DFT results

## AlN, P interstitial (Pᵢ), q = -1
PBEsol results
P–Al distance (3rd to 4th nearest Al atoms): 2.51 angstrom
P–Al stretching force constant for the 3rd to 4th nearest Al atoms: 2.5 eV/Å²

## alpha-Al₂O₃ [R3̄c], substitutional P on the O site (P_O), charge state q = 0, spin S = 1/2
HSE06 results
P–Al interatomic distance (2 closest Al neighbours): 2.10 angstrom
longitudinal force constant Φ_L(P–Al) for the 2 Al atoms nearest to P: 18.9 eV/Å²
P–Al distance (3rd to 4th nearest Al atoms): 2.23 angstrom
P–Al stretching force constant for the 3rd to 4th nearest Al atoms: 10.0 eV/Å²

## AlSb, substitutional P on the Sb site (P_Sb), zero net charge
PBEsol results
P–Al interatomic distance (4 closest Al neighbours): 2.45 angstrom
longitudinal force constant Φ_L(P–Al) for the 4 Al atoms nearest to P: 4.5 eV/Å²

## AlAs, substitutional P on the As site (P_As), zero net charge
HSE06 results
P–Al interatomic distance (4 closest Al neighbours): 2.40 angstrom
longitudinal force constant Φ_L(P–Al) for the 4 Al atoms nearest to P: 5.7 eV/Å²